Calculated properties

## gas-phase dissociative ionization e⁻ + Si(iBu)F3 → SiF3⁺ + iBu + 2 e⁻
r²SCAN-D4//ωB97X-D3(BJ) results
remark: not checked against measurements
thermodynamic energy threshold E$_{thr}$ at 0 K: 13.13 eV

## L12 Ir$_{3}$Ta (Pm$\bar{3}$m, No. 221), J ∥ [001] on (110), single crystal, Fuchs-Sondheimer-type diffuse surfaces with p = 0
r²SCAN + a Boltzmann size-effect model results
remark: not checked against measurements; its bulk resistivity comes from a calculation that missed its lab check
ρ$_{film}$ (5 nm, 295 K): 18.4 uOhm cm
ρ$_{film}$ (10 nm, 295 K): 13.8 uOhm cm
ρ$_{film}$ (20 nm, 295 K): 11.0 uOhm cm

## reaction RuCl₄(g) + 4/3 SiH₃CH₃(g) → Ru(s) + 4/3 SiCl₃CH₃(g) + 2 H₂(g), per Ru atom deposited
RPBE//rev-vdW-DF2 results
remark: this method missed its lab check, putting depositions too far uphill
electronic reaction energy ΔE$_{r}$: -4.77 eV
Gibbs reaction energy at 200 °C, all gases at 1 bar each: -5.11 eV
Gibbs reaction energy at 300 °C, all gases at 1 bar each: -5.17 eV
Gibbs reaction energy at 400 °C, all gases at 1 bar each: -5.24 eV

## the gas-phase reaction BiBr2 → BiBr + Br
a collision-limit estimate on ωB97M-V//PBE0-D3(BJ) results
remark: not checked against measurements; spin-orbit coupling is treated only roughly
upper-limit estimate of log10(k$_{∞}$ / s⁻¹) at T = 200 °C: -7.2
upper-limit estimate of log10(k$_{∞}$ / s⁻¹) at T = 300 °C: -3.3
upper-limit estimate of log10(k$_{∞}$ / s⁻¹) at T = 400 °C: -0.6

## aqueous [Ni(C3H6NO3)(H2O)4]⁺, octahedral, triplet, ligand bound by 1 amine N and 1 carboxyl O, protonated at alcohol O; ligand, in any protonation state: L-serinate
B3LYP-D4/C-PCM with no outer waters results
harmonic wavenumber of the highest-frequency mode: 3829 cm⁻¹

## NaS$_{2}$Sn (R$\bar{3}$m, No. 166), r2SCAN-relaxed structure
HSE06 + Boltzmann transport with a constant mean free path results
remark: the same calculation in r2SCAN missed its lab check; the lattice has imaginary phonons at 295 K in one or more functionals; a component's sign depends on the scattering that is assumed; so anisotropic that a polycrystal's value can lie far from the mean
normal Hall coefficient at 295 K (low field along a, negative for n-type conduction): 0.664 ×10⁻¹⁰ m³/C
low-field ordinary R$_{H}$ (295 K, H ∥ c): -3.70 ×10⁻¹⁰ m³/C
ordinary Hall coefficient R$_{0}$ in the weak-field limit at 295 K, averaged over directions (negative for electron-like carriers): -0.790 ×10⁻¹⁰ m³/C

## AbC BcA-stacked parallel PtSe$_{2}$-on-HfS$_{2}$ heterobilayer, site order bottom to top, uppercase = anion, coherently strained layers
r²SCAN+rVV10 results
remark: not checked against measurements
VBM vs. upper vacuum level (at 0.16 of Γ→M): -5.885 eV
layer-projected weight of the valence band maximum (VBM) on layer 1 from the bottom: 0.00 %
layer-projected weight of the valence band maximum (VBM) on layer 2 from the bottom: 100 %
E$_{CBM}$(M) − E$_{vac}$ (top side): -5.063 eV
layer-projected weight of the conduction band minimum (CBM) on layer 1 from the bottom: 99 %
layer-projected weight of the conduction band minimum (CBM) on layer 2 from the bottom: 1 %

## beta-N$_{4}$Si$_{3}$ (P6$_{3}$/m, No. 176), H interstitial (H$_{i}$), q = -1
r²SCAN results
interatomic separation r(H-Si) for the 2 Si atoms closest to H: 1.59 Å
H–Si stretching force constant for the 2 nearest Si neighbors: 4.7 eV/Å²
interatomic separation r(H-N) for the 2 N atoms closest to H: 2.10 Å
H–N stretching force constant for the 2 nearest N neighbors: 4.5 eV/Å²
d(H–N) for the 3rd nearest N atom: 2.10 Å
H–N bond-stretching force constant k (3rd closest N atom): 5.1 eV/Å²

## CH4 adsorbed on Si-terminated HfSi(210) (axes b < c < a)
RPBE//rev-vdW-DF2 results
remark: the same calculation in rev-vdW-DF2 missed its lab check
binding energy to the surface (negative if bound): 0.07 eV

## t-Hf$_{0.5}$Zr$_{0.5}$O$_{2}$:Mg (P42/nmc) with 3.12% Mg on the cation sublattice and 1.56% charge-compensating V_O on the O sublattice, epitaxially strained to the (111) plane of the polar phase at +3% biaxial strain, in its own lowest-energy orientation, single Zr$_{16}$Hf$_{15}$MgO$_{63}$ SQS
LDA results
remark: the same calculation in r2SCAN+rVV10 missed its lab check; the tetragonal cell is distorted, and is tetragonal only on average
average clamped static dielectric constant: 28.5
static relative permittivity perpendicular to the film plane, strain held fixed, 4-fold axis inclined about 55° to the normal: 23.5
lowest principal clamped static permittivity ε^S: 20.5
intermediate principal static dielectric constant (strain-clamped): 29.1
largest principal static dielectric constant at fixed strain: 36.0

## a Si dangling bond (backed by two Si and one O) near the interface of Hf0.5Zr0.5O2/SiO2 on Si(001), 0.5 Å into the Si from interface 4, the lower (001) face of Si against SiO2, total charge 0, reaction: Si• + H2 → Si-H + H
r²SCAN results
remark: one path at one site in one model; the released atom ends up bonded, not free; only H's modes are counted; the same calculation in HSE06 missed its lab check
ZPE correction to the forward barrier (H): -0.145 eV
zero-point energy correction to the forward activation energy, with deuterium: -0.103 eV
ΔZPE of the reverse barrier with hydrogen: -0.201 eV
ΔZPE‡_rev (D): -0.142 eV
ΔE$_{ZPE}$ (reaction, H): 0.056 eV
zero-point energy contribution to ΔE of reaction, with deuterium: 0.039 eV

## Y$_{2}$Si$_{2}$O$_{7}$ in the amorphous state, reaction Y-O + H2O → Y-OH + H-O of one molecule with one Y-O bond, one Y–O bond (2.32 Å, chosen for a low saddle-point energy), Y under attack 8-fold coordinated by O, leaving O shared by 1 Si and 2 Y at 100° and 163° to the bond
r²SCAN+rVV10 results
remark: not checked against measurements; a learned potential made the glass; other bonds change too; the search is unsure in glasses with a metal
energy of the pre-reaction complex relative to the gas-phase molecule and the bare glass: -1.74 eV

## layer of N adatoms on the (111) surface of Ni, A = 0.85 nm²
rev-vdW-DF2 results
remark: at best metastable in rev-vdW-DF2; lies above a mixture of thinner and denser layers in rev-vdW-DF2; may be far too high, as forms that rebuild the surface were set aside
Φ at 13.0 adsorbates per nm²: 6.60 eV
mean Bader charge per adsorbate at 13.0 per nm²: -0.75 e

## amorphous InGaZnO$_{4}$ quenched at 3 K/ps, Ga atom (bonded to 4 O; 3.10 Å from the defect) at interstitial H (charge +1; as a hydroxyl; nearest metals Zn at 2.4 Å, In at 2.6 Å, In at 2.7 Å, Zn at 2.9 Å and Zn at 3.0 Å)
r²SCAN results
remark: not checked against measurements; a learned potential made the glass; without the cell's charged background, about 0.2 eV higher per unit of positive charge; with the core hole its sign may differ
Ga 1s binding energy shift without final-state effects, relative to the Ga average in the defect-free film: 0.12 eV
defect-induced initial-state shift in the Ga 1s binding energy of the same atom: 0.12 eV

## Pt (Fm$\bar{3}$m, No. 225), B interstitial (B$_{i}$), energetically preferred site, surrounded by 6 Pt, B chemical potential set by rhombohedral α-B
RPBE on rescaled r²SCAN geometries results
remark: the same calculation in r2SCAN missed its lab check on heats of solution; run without spin, though r2SCAN would give the crystal moments
E$_{sol}$ (no ZPE): -0.43 eV

## amorphous SiO$_{2}$ with an OH coverage of 4.1 nm⁻², etch step (*O)3Si(OH) + HF(g) + HF(g) → (*O)3SiF + HF(g) + H2O(g) (HF replacing OH, with a second HF as the proton's relay), four-coordinate silicon site, initial bond distances to oxygen 1.60, 1.63, 1.64 and 1.64 Å, 1.45 nm² cell
RPBE//r²SCAN+rVV10 results
remark: r2SCAN+rVV10 missed its lab check on barriers; one patch of a glass that a learned potential made; one site of one small amorphous model; the surface is metastable, as it has a lower form
energy barrier from the adsorbed state: 0.97 eV
transition-state energy vs. reactants at infinite separation: 0.28 eV
reverse activation energy from the adsorbed products: 1.39 eV
overall barrier height with desorption, max(E$_{j}$ − E$_{i}$) for state j after state i: 0.97 eV

## bare Mo(110) surface, tetrakis(dimethylamido)zirconium adsorbed, supercell area of 1.12 nm²
r²SCAN+rVV10 results
remark: crowded by its periodic images
nearest-neighbour distance from the molecule's Zr to surface Mo: 2.96 Å
nearest-neighbour distance from the molecule's N to surface Mo: 2.27 Å
maximum Zr-N bond elongation upon adsorption: 8 %
total Bader charge of the adsorbed molecule: -0.47 e

## polar orthorhombic (Pca21) ZrO2 with Gd on 12.5% of the cation sites and compensating vacancies on 3.12% of the O sites, (001) film at 0% biaxial strain, one quasi-random Zr28Gd4O62 cell, single domain, axis 1 the long one and 3 along the polarization as counted from fluorite
r²SCAN+rVV10 results
remark: not checked against measurements; a more distorted form of the stress-free polar phase is lower
piezoelectric charge constant d$_{33}$,f of a clamped film, perpendicular to the film plane: -2.95 pm/V

## a free-standing (111) film of 5 cation layers cut from polar orthorhombic (Pca21) HfO2, polar axis c, with 1 × (O²⁻ added on the positive face and O²⁻ taken off on the negative face) per 45 Å² cell
r²SCAN+rVV10 results
remark: not checked against measurements
interlayer spacing between cation layers 1 and 2 (numbered from the positively polarized surface): 2.983 Å
interlayer spacing between cation layers 2 and 3 (numbered from the positively polarized surface): 2.873 Å
interlayer spacing between cation layers 3 and 4 (numbered from the positively polarized surface): 2.916 Å
interlayer spacing between cation layers 4 and 5 (numbered from the positively polarized surface): 2.922 Å

## 4H-CSi (P6$_{3}$mc, No. 186), Mg-vacancy pair (Mg$_{Si}$–Vac$_{C}$), 4H polytype, charge -1, spin 1/2, on the hexagonal site of C and the quasi-cubic site of Si, about Cs symmetry, nucleus: Mg with 3 C at 2.09 to 2.12 Å, part of the defect, 3.0 Å from the atom with the most spin
HSE06 results
C$_{Q}$(²⁵Mg): 16.9 MHz
quadrupolar asymmetry parameter η$_{Q}$: 0.18
spin density integrated over the atom's Voronoi cell: 0.033 electrons
l = 0 projected spin population in the atom's PAW sphere: -0.001 electrons
d-projected spin magnetization within the atom's PAW sphere: 0.003 electrons

## α-AlF3(01-12) at its fivefold site, reaction Al* + F* + Sn(acac)2(g) → Al(acac)* + SnF(acac)(g) at a top Al atom (originally bonded to 5 F), 1.92 nm² cell
HSE06-D3(BJ)//r²SCAN+rVV10 results
remark: not checked against measurements
reaction energy of the ligand's uptake: -1.43 eV

## hydrogen-passivated (2×1) reconstruction of the silicon (001) surface, outside the reaction site, reaction SiHCl3(g) → SiHCl2* + Cl* (dissociative adsorption; SiHCl2 goes to the P atom and Cl to the Si atom) at the two atoms of one dimer (bare Si and bare P), surface supercell of 2.36 nm²
r²SCAN+rVV10 results
remark: not checked against measurements
energy of adsorption before reaction, with negative values for bound states: -0.36 eV
reaction energy relative to the separated reactants: -0.71 eV

## Si-rich a-SiN:H with 13 at.% H (Si$_{52}$N$_{56}$H$_{16}$ model), reaction Si-H + HF → Si-F + H2 of one molecule with one Si-H bond, one representative 1.48 Å bond, attacked Si coordinated by 1 H and 3 N, leaving H by 1 Si
PBE0-D3(BJ) on r²SCAN+rVV10 geometries results
remark: the same calculation in r2SCAN+rVV10 missed its lab check on reaction energies; the glass is a bond-switching model
reaction energy E$_{rxn}$ (w.r.t. the isolated molecule and bare glass, by-product outgassed, negative if downhill): -1.31 eV

## amorphous In-Ga-Zn oxide (In:Ga:Zn = 3:1:1), In atom (neighbours O at 2.08, 2.08, 2.11, 2.28, 2.37 and 2.60 Å; nearest metal Zn at 3.09 Å; 4.84 Å from the defect) at an O vacancy (charge +1; the missing O was bonded to 2 In and 1 Ga; nearest metals Ga at 1.8 Å, In at 2.0 Å, In at 2.9 Å, In at 3.3 Å and Zn at 3.3 Å)
LAK on r²SCAN geometries results
remark: a learned potential made the glass; this form is never the stable one in HSE06
site-projected s spin magnetisation (PAW sphere): 0.004 electrons
p-orbital spin population in the atom's PAW sphere: 0.001 electrons
d spin density integrated over the atom's PAW sphere: 0.000 electrons